crystal  symmetry  method  remark  magnetic moment [μB per atom]
In3Ir2Y3  P-62m  r2SCAN meta-GGA  -  0.00
Mn4CaO8  P-1  r2SCAN meta-GGA  -  0.00
lead(II) sulfide  Cmcm  HSE06+D3  -  0.00
Ga7Cu5La  Imm2  r2SCAN meta-GGA  -  0.00
Fe4NbMg  F-43m  DFT (PBEsol)  -  0.94
Zn15Mg2Sr2  R-3m  r2SCAN meta-GGA  -  0.00
Mo8OsSc15O48  Fmm2  r²SCANh  the magnetic order is undecided  0.01
ZnNiDy  P-62m  r2SCAN meta-GGA  4f moments left out  0.00
FeMg14SrSi8O32  P-1  r²SCAN+U  the magnetic order is undecided  0.07
Hf3SiO8  I-42m  r2SCAN meta-GGA  -  0.00
beta1-InMg3  -  r²SCAN+rVV10  -  0.00
MgTeO4  P2/c  r2SCAN meta-GGA  -  0.00